DFT (r2SCAN) predicts that gallium oxide (R-3c) (corundum-type structure, in tension along [10-10], other stresses relaxed) has a minimum Ga–O distance at maximum stress among atoms that are neighbors in the unstrained crystal of 1.88 angstrom and a d_max(Ga–O) at peak stress over pairs that are neighbors at zero strain of 2.39 angstrom.